Simulation summary

CaYTi2O6 (space group Pc) was studied in r2SCAN+U, where its magnetic moment equals 0.1 μ_B/atom.

Within r2SCAN+U, ferrous metasilicate (space group C2/c, #15) is found to have a volumetric mass density of 3.93 g/cm3 and a decomposition energy (negative if stable) of 3 meV atom⁻¹. As measured, FeSiO3 (orthopyroxene, Pbca) has a density of 4 g/cm³ (298 K).

RhBa3Se5 (space group P6_3/mcm, #193) was studied in DFT-r2SCAN, where its volumetric mass density equals 5.96 g/cm3, its decomposition energy (negative if stable) equals 124 meV atom⁻¹, its E_coh equals 4.33 eV/atom and its DOS(E_F) equals 0.07 per eV per atom.

the (121) BiTl9Te6 surface (space group I4/m, #87) was studied in r2SCAN+rVV10 (remark: perhaps lowered by a distortion), where its surface energy per unit area equals 0.4 J m-2.

BaCO3 (space group P-6c2) was studied in DFT-r2SCAN, where its enthalpy of formation equals -2.3 eV/atom. When BaCO3 (witherite, Pnma) is measured, the formation enthalpy is -1216.3 kJ/mol (298 K).

Within DFT-r2SCAN, KCu2Cl4F (space group P-1) is found to have a volumetric mass density of 3.16 g/cm3, a decomposition energy (negative if stable) of 28 meV atom⁻¹ and an E_coh of 3.16 eV/atom.

Within DFT-r2SCAN, NbMn (space group Pm-3m) is found to have an enthalpy of formation of 0.0 eV/atom.

Cu3Pd2Ni3 (space group P4mm, #99) was studied in DFT-r2SCAN, where its bulk modulus B_0 equals 183 GPa.

V3TiC4 (space group R-3m, #166) was studied in DFT-r2SCAN, where its bulk modulus B_0 equals 307 GPa.

SnCa2S4 (space group P-1, #2) was studied in r2SCAN+rVV10, where its enthalpy of formation equals -1.4 eV/atom.

Cr3SrO4 (space group Pm-3n, #223) was studied in r2SCAN+U, where its calculated minimum vertical gap between the valence and conduction bands equals 1.85 eV.

Within r2SCANh, Ta3ScN6 (space group Ia-3, #206) is found to have a calculated band gap of 1.0 eV.